Calculations on a Mn(Mg) center in CaTi2O4-type MgAl₂O₄ (1 in 6) with r2SCAN+rVV10 yield a net spin magnetisation per cell of 5 μ_B and a highest spin moment of any atom of 4.302 μ_B. Calculations on a N(O) center in rhombohedral CoB₂SnO₆ (space group R-3, #148) (1 in 18) with r2SCAN+rVV10 yield a net spin magnetisation per cell of 10 μ_B and a highest spin moment of any atom of 2.834 μ_B.